Calculated properties

We ran rev-vdW-DF2 on an ordered monolayer of the thiol C4H10S (R-SH → RS* + H*, R = butyl, H* on a surface anion) on pristine m-HfO₂(001) (Γ = 2.53 molecules nm⁻², 2/cell) and found that its number of gauche bonds in the tails is 0 per cell, its mean number of bonds to the surface is 2 per molecule and its mean bond length from the molecule's S to the surface's Hf is 2.72 Å.
When an ordered monolayer of the sulfonic acid C10H5F17O3S (R-SO3H → RSO3* + ½ H2, R = 1H,1H,2H,2H-perfluorodecyl) on clean Cu(111) (Γ = 3.64 molecules nm⁻², 2/cell) is calculated with rev-vdW-DF2, the number of gauche bonds in the tails is 0 per cell, the mean number of bonds to the surface is 2.5 per molecule and the mean bond length from the molecule's O to the surface's Cu is 2.09 Å.